## wet-chemical oxidation of the Ge-Ge bond in a Ge(GeH3)2F-GeH3 cluster representing germanium by aqueous HO2⁻, 3 further explicit waters, etchant at 1 mol/L, multistep oxidation
ωB97M-V/SMD//B3LYP-D4 results
remark: this method missed its lab check; the change with temperature is unreliable; ωB97M-V's barriers for Ge and SiGe are far above those from measured etch rates
ΔG‡ at 80 °C (maximum rise in G from the reactants or any prior minimum): 86.4 kJ/mol
log₁₀(k_TST/s⁻¹) per bond (80 °C, [etchant] = 1 M): 0.1

## Ir-Ir contact between fcc (111) faces with interfacial O at 15.6 at/nm², listed from the bottom up, close-packed rows parallel, the two leads twinned
DFT-r2SCAN results
remark: this method missed its lab check; an idealized interface; the parted faces rebuild; a lower structure may exist
work of separation W_sep at the weakest plane: 2.17 J/m^2

## bare W(110), reaction HfCl4 → HfCl3* + Cl* at a full inhibitor layer of hexafluoroacetylacetone (enol) (bound by Hhfac → C5HO2F6* + ½ H2; 2.0 per nm²), less one molecule per cell,, 1.48 nm² cell, gas at 10 Pa
transition-state theory on rev-vdW-DF2//r2SCAN+rVV10 results
remark: not checked against measurements; with estimated vibrations
log10(k_rev/s⁻¹) at 250 °C: 10.8
log10 of the site-normalized forward reaction rate in s⁻¹ at 250 °C, treating the reaction as irreversible: 4.1

## α-quartz silicon dioxide, nitrogen interstitial defect, charge -2, spin 1/2, about C1 symmetry, nucleus: Si with 4 O at 1.68 to 1.74 Å and 1 N at 1.76 Å, 1.76 Å from the atom with the most spin
r2SCAN on HSE06 geometries results
remark: this charge is never the stable one
∫(ρ↑ − ρ↓) dV over the atom's Voronoi cell: -0.004 electrons

## bixbyite indium(III) oxide, substitutional sulfur on the oxygen site, charge +3, spin 1/2, about C1 symmetry, nucleus: O with 1 S at 1.59 Å and 2 In at 2.42 to 2.44 Å, 1.59 Å from the atom with the most spin
DD-PBE0 on HSE06 geometries results
remark: this charge is never the stable one
isotropic ¹⁷O hyperfine constant A_iso: -20.7 MHz
anisotropic part b of the ¹⁷O hyperfine interaction (A∥ = a_iso + 2b): -41.6 MHz
nuclear quadrupole coupling constant of ¹⁷O: -9.06 MHz
∫(ρ↑ − ρ↓) dV over the atom's Voronoi cell: 0.232 electrons

## bare Cu(111) slab, reaction [C6H12S]H* + RuO4 → [C6H12S]ORuO2(OH)* at a full inhibitor layer of hexanethiol (bound by HexSH → C6H13S* + ½ H2; 6.1 per nm²), 1.48 nm² cell, gas at 10 Pa
transition-state theory on rev-vdW-DF2//r2SCAN+rVV10 results
remark: not checked against measurements; from a constrained structure, not a true saddle; other bonds change too; the top may be a constrained point on the way into the layer; with estimated vibrations
log10(r_net / s⁻¹) per site at 150 °C, competing reactions neglected: -15.0
log10(r_net / s⁻¹) per site at 250 °C, competing reactions neglected: -12.1
log10(r_net / s⁻¹) per site at 350 °C, competing reactions neglected: -10.0

## amorphous Si3N4 with 4.3 NH2 and 4.3 NH per nm², carrying the product of Ru(tmm)(CO)3 → Ru(tmm)(CO)2* + CO, reaction Ru(tmm)(CO)2* + H2 → Ru(tmm)(CO)(H2)* + CO, 1.16 nm² cell
rev-vdW-DF2//r2SCAN+rVV10 results
remark: not checked against measurements; its edge-sharing tetrahedra may be unusually reactive; one patch of a glass that a learned potential made; the slab has a lower form
reaction energy to the adsorbed products, relative to the separated reactants: 1.24 eV
energy of the separated products relative to the separated reactants: 1.42 eV
reaction energy for desorption of the gaseous product: 0.18 eV

## Ga-substituted AlN in the rocksalt structure (Ga cation-site fraction 8.33%), stress-free, one quasi-random Al44Ga4N48 cell
DFT-PBEsol results
remark: the same calculation in r2SCAN+rVV10 missed its lab check
total energy difference with respect to the wurtzite phase: 276.6 meV per formula unit

## fluorine incorporated in place of oxygen in an amorphous oxide of In, Ga and Zn in the atomic ratio 3:2:1, charge -1, as a fluoride ion, with two electrons trapped near it, with F bonded to Ga at 2.18 Å, In at 2.26 Å, In at 2.30 Å
DFT-r2SCAN results
remark: a learned potential made the glass
harmonic frequency of the defect's highest localized mode with the host clamped: 291 1/cm
Bader charge on that F atom: -0.81 e

## AlFI3 adsorbed on the Al/Ir termination of IrAl(110)
rev-vdW-DF2 results
remark: a bond is so stretched that an adsorbate may be little more than its pieces; some starts fell apart, so it may be short-lived
nearest-neighbour Al_ads–Ir_surf distance: 2.52 Å
shortest bond from adsorbate Al to surface Al: 2.78 Å
nearest-neighbour F_ads–Al_surf distance: 1.97 Å
nearest-neighbour I_ads–Ir_surf distance: 2.75 Å
nearest-neighbour I_ads–Al_surf distance: 2.92 Å
Al–F bond distance in the adsorbate: 1.80 Å

## Ru(PhEt)(chd) adsorbed on Ru(0001) precovered with 5.0 H per nm², 1.59 nm² cell, PhEt: ethylbenzene, chd: 1,3-cyclohexadiene
rev-vdW-DF2 results
remark: the search may have missed a lower arrangement of the layer
total net Bader charge summed over the adsorbate atoms: -0.05 e
adsorbate-induced work function change: -1.30 eV
top harmonic vibrational frequency of the adsorbed species: 3082 1/cm

## bond scission in a free HfF2(OH) molecule to form HfF2 and OH
r2SCAN-D4//ωB97X-D3(BJ) results
remark: not checked against measurements; the spin-orbit correction may lower a closed shell slightly too much
BDE(0 K): 5.71 eV